| Compound | Space group | Case | Method | Remark | Result |
|---|---|---|---|---|---|
| RbKNb2O6 | No. 38 | 2 + 2 superlattice | DFT-HSE06 | - | V/N 13.3 Å³ per atom |
| Al2NbVO8 | Pmma | 2 + 2 superlattice | DFT-r2SCAN | doubtful | electron effective mass m* 3.93 m_e |
| TiRhCu | No. 63 | - | DFT-PBEsol | - | formation energy per atom -0.49 eV atom⁻¹ |
| Co2PtPdCuSi | No. 25 | 1 + 1 superlattice | DFT (LDA) | - | total magnetic moment per atom 0.42 μ_B/atom |
| Co2Al2Ga | P-3m1 | - | RPA@r2SCAN | - | formation energy per atom -0.32 eV atom⁻¹ |
| Mg2Zn4S4TeSe | No. 8 | - | LAK | doubtful: it includes the strain energy of another functional's geometry | formation energy per atom -1.13 eV atom⁻¹ |
| LiMgYAg | No. 119 | 3 + 3 superlattice | PET-OMAD-S (machine-learned potential) | - | formation energy per atom -0.11 eV atom⁻¹ |
| LiIn2AsS2 | No. 119 | - | DFT-HSE06 | - | calculated E_gap 1.60 eV |
| Co2NiCuIn4 | Pmm2 | - | DFT-PBEsol | - | near-Fermi-level density of states (DOS, window half-width ≈ 0.4 eV) 0.608 states/eV per atom; spin polarization around the Fermi energy -11.30 %; maximum atom-resolved spin moment 0.470 μB |
| Ba2Ca2SeSTe2 | No. 2 | 2 + 2 superlattice | PET-OMAD-S (machine-learned potential) | - | isotropic shear modulus μ (Hill approximation) 23.45 GPa; Young's modulus (Voigt–Reuss–Hill average) 58.85 GPa; ν_H 0.255; longitudinal wave velocity of the polycrystalline aggregate 3.911 km s⁻¹; transverse sound velocity v_t of the polycrystalline aggregate 2.243 km s⁻¹; Debye temperature derived from elastic moduli 233.4 K |
| TiPtCuAu | I-4m2 | - | OFR2 | - | near-Fermi-level density of states (DOS, window half-width ≈ 0.4 eV) 0.664 states/eV per atom; spin polarization around the Fermi energy 18.91 %; maximum atom-resolved spin moment 0.334 μB |
| Ta5Mn | No. 65 | - | AM05 | - | near-Fermi-level density of states (DOS, window half-width ≈ 0.4 eV) 1.002 states/eV per atom |
| Ba2TaNbO6 | Pmma | 2 + 2 superlattice | PBEsol+DMFT | - | maximum long-time d-shell magnetic moment in the paramagnetic phase 0.240 μB; maximum short-time (τ = 0) d-shell moment 1.524 μB; ratio of the quasiparticle effective mass to the band mass 1.158 |
| Ag2ZnCdInGa | No. 6 | 1 + 1 superlattice | DFT-r2SCAN | doubtful: the k-mesh, or the interpolation on it, may be too coarse | lattice parameter a 5.665 Å; unit-cell parameter b 2.982 Å; unit-cell parameter c 6.737 Å |
| Ba3PtPd8 | R-3m | - | DFT-r2SCAN | - | lattice parameter a 5.594 Å; unit-cell parameter c 27.04 Å; ρ 9.915 g/cm^3; mean NN distance 2.848 Å; average distance between Pd and its 6 nearest neighbours 2.774 Å |
| Pb3SnS2Te2 | No. 8 | - | DFT-r2SCAN | - | average distance between S and its 6 nearest neighbours 3.058 Å |
| CePtSi | No. 109 | - | TM | - | V/N 20.2 Å³ per atom |
| chalcopyrite ZnSiSb2 | - | - | PET-OMat-S (machine-learned potential) | - | bulk elastic modulus 50 GPa |
| Cr3N | No. 182 | - | mBEEF | doubtful: it includes the strain energy of another functional's geometry | formation energy per atom 0.07 eV atom⁻¹ |
| Pb2Mg2Sn2Te3Se3 | No. 7 | 2 + 2 superlattice | DFT-PBEsol | - | formation energy per atom -0.58 eV atom⁻¹ |
| ScTi3P2 | No. 107 | - | DFT-HSE06 | - | calculated E_gap 0.00 eV |
| Li2Au2SeS | C2/m | 2 + 2 superlattice | DFT-HSE06 | - | ρ 5.993 g/cm^3; mean NN distance 2.403 Å; lattice parameter a 10.60 Å; unit-cell parameter b 4.630 Å; unit-cell parameter c 11.72 Å; lattice parameter β (conventional cell) 90.21 deg |
| Nb6GeSb | No. 200 | 1 + 1 superlattice | DFT-HSE06 | - | V/N 17.6 Å³ per atom |
| CsPbAs | No. 160 | - | DFT-PBEsol | - | formation energy per atom -0.34 eV atom⁻¹ |
| La2Co2NiPt | Pmna | 2 + 2 superlattice | DFT-PBEsol | - | V/N 19.3 Å³ per atom |
| Sc4Os3Ru3Co2 | No. 166 | 1 + 1 superlattice | DFT (LDA) | - | total magnetic moment per atom 0.02 μ_B/atom |
| In2NbVO8 | Amm2 | 1 + 1 superlattice | MVS | - | direction-averaged hole mass m_h (harmonic mean) 1.689 m_e |
| SiSn | F-43m | - | GFN1-xTB (tight binding) | - | V/N 27.5 Å³ per atom |
| Po2Bi2S | - | freestanding sheet, two layers, parallel, Po over Po | PBEsol+D3 | - | E_vac − E_CBM 4.38 eV |
| AgCu2Br4 | No. 111 | - | DFT-PBEsol | - | V/N 25.9 Å³ per atom |
| Dy2VAsO8 | No. 119 | 1 + 1 superlattice | TASK | - | maximum atom-resolved spin moment 4.836 μB |
| LiSmTe2 | No. 166 | - | DFT-HSE06 | - | maximum atom-resolved spin moment 5.020 μB |